Crystal, Symmetry, Case, measured, Method, Remark, Result
CuPtF6, P-1, temperature: 300, -, Boltzmann equation in the hybrid HSE06, -, average frequency-normalised phonon broadening at room temperature at the HSE06 level 4.5 %; wave-like tunneling fraction of κ_L at room temperature from the Boltzmann transport equation with HSE06 10.40 %
SrAcGaTiO6, "P21/m, No. 11", -, -, PBE0, -, static ε_r 37.6
Mg4Hf3Zr9C3N13, "R3m, No. 160", -, -, DFT (r2SCAN), -, volume per atom 11.8 A^3/atom
Ba3Sr3Ag4Te14, P-3, (10-12) surface, -, r2SCAN+rVV10, -, surface energy σ 0.51 J m⁻²
δ′-LiAl3, Pm-3m, (111) surface, -, DFT (r2SCAN), -, vacuum work function 3.99 eV
La9Cu4Pd5O18, "P4/mmm, No. 123", -, -, DFT (r2SCAN), -, energy width ΔE of the transparent range above the lowest plasmon resonance 0.00 eV; hyperbolic bandwidth 0.56 eV; chroma √(a*² + b*²) 9; CIELAB L* 50; colour coordinate a* -5; yellowness (b*) -7
Pb3ZnO4, P-43n, (110) surface, -, DFT (r2SCAN), perhaps lowered by a distortion, surface energy σ 0.07 J m⁻²
NaAlBiSb3, "Pnma, No. 62", "temperature: 600, bands: hse06, carriers: electrons, doping: 19", -, r2SCAN's bands fitted to HSE06's (with spin-orbit coupling), -, "electronic band gap used (HSE06 hybrid functional, spin-orbit effects included) 0.25 eV"
indium(I) iodide, "Fm-3m, No. 225", -, "InI (Cmcm): density 5.32 g/cm³, cohesive energy 2.35 eV per atom", DFT (r2SCAN), -, volumetric mass density 4.73 g/cm^3; energy relative to the most stable decomposition products 37 meV per atom; E_coh 2.33 eV per atom
RhSi4O8N2Br(001) surface, "P21/m, No. 11", -, -, r2SCAN+rVV10, -, surface energy σ 0.09 J m⁻²
LuNi2Cu2Al, Cmmm, -, -, DFT (r2SCAN), -, volume per atom 14.1 A^3/atom
LiGaGeSe4, "I-4, No. 82", -, -, r2SCAN+rVV10, -, formation enthalpy -0.72 eV per atom